r²SCAN+rVV10 run on Cs2TlLuF6 (Fm-3m) finished: theoretical density = 5.86 g/cc, cohesive energy = 4.71 eV per atom
r2SCAN meta-GGA run on SrOs2As2 (I4/mmm) finished: theoretical density = 10.15 g/cc, cohesive energy = 5.17 eV per atom, total DOS at the Fermi energy = 0.45 per eV per atom